First-principles data

## monoclinic GaAl5Sb3As3 (Pm)
PBEsol results
mean distance from Sb to its 4 nearest neighbours: 2.630 Å
mean distance from As to its 4 nearest neighbours: 2.500 Å